DFT results

We ran r²SCAN on monoclinic Ag2La2O5 (space group C2/m, no. 12) (biaxially strained by -3% in the (100) plane) and found that its maximum first-shell bond length around lanthanum is 2.746 angstrom and its εzz (z normal to the (100) plane) is 2.905 %.